Sc2Si4O11 (P-1), at 1.5 GPa | DFT (LDA) | cell volume per atom 13 A^3/atom
Mg2HgS2Te (No. 44) | DFT (PBEsol) | Voigt–Reuss–Hill shear modulus 15.18 GPa | Young's modulus E in the Hill approximation 41.31 GPa | Poisson's ratio (Hill) 0.361 | aggregate compressional wave velocity V_P 3.878 km s⁻¹ | transverse elastic wave velocity in the polycrystal 1.810 km s⁻¹
TaC (P63/mmc), started as NiAs type | DFT (LDA) | density of states within about 0.2 eV of the Fermi energy 0.416 states/eV per atom | average v_F 4.725 10⁵ m/s | ΔE relative to the B1 phase 379.3 meV atom⁻¹
Rh2Co3 (No. 139) | MVS | calculated bandgap 0.0 eV
SmIn2O4Cl (No. 123), on the lattice of SmBi2O4Cl | hybrid DFT (HSE06) | calculated bandgap 0.0 eV
GaAl3P3As (Pm) | DFT (PBEsol) | calculated minimum direct energy gap 1.335 eV
ScSiSe3 (R-3), +3% biaxial strain in the (0001) plane | rev-vdW-DF2 | strain energy per atom 14.69 meV atom⁻¹ | half-trace of the in-plane stress tensor (compression negative) 3.194 GPa
LiCaCl3 (No. 36) | HSE06+D3 | cell volume per atom 22 A^3/atom
Cr3Ir13 (No. 38) | TM (remark: doubtful) | magnetic moment per atom 0.3 μB/atom
NbSe2 (P63mc), +1% uniaxial strain along [11-20] | BEEF-vdW | density of states within about 0.4 eV of the Fermi energy 0.749 states/eV per atom
TiPtAl2 (No. 11) | r²SCAN+rVV10 | calculated bandgap 0.0 eV
Rb2CuNiCl6 (No. 164), +2% biaxial strain in the (0001) plane | HSE12s | magnetic moment per atom 0.3 μB/atom